Computed values

Compound & Symmetry & Case & Functional & Result \\
\hline
CO2 & Pa-3 & at 0.5 GPa & DFT (LDA) & effective mass of electrons 1.67 m_0 \\
InAlSe3 & Cmc2_1 & ε_biax = -1.5% in the (010) plane & HSE06+D3 & V/N 25 A^3/atom \\